{"compound": "Si(100)-(2×1) surface made up of H–Si–Si–OH dimers with all OH groups on one side of the row", "system": "band of the antisymmetric Hf-Cl stretch of Cl bonded to Hf (one mode per cell) at the reacting site after the step O-H* + HfCl4 → O-HfCl3* + HCl, cell area 1.2 nm²", "method": "PBEsol", "remark": "the product may have lower forms; less sure, as it couples to atoms that were held", "band position (harmonic approximation) [cm-1]": 365}
{"compound": "α-cristobalite SiO2(101) with 4.9 single silanols per nm²", "system": "band of the O-H stretch of weakly hydrogen-bonded OH bonded to Si (3 modes per cell) at the reacting site after the step O-H* + SiMe3Cl → O-SiMe2Cl* + CH4, 1.6 nm² cell", "method": "PBEsol", "remark": "such values missed their lab check in r2SCAN+rVV10; the product may have lower forms", "ω_harm (intensity-weighted mean) [cm-1]": 3536}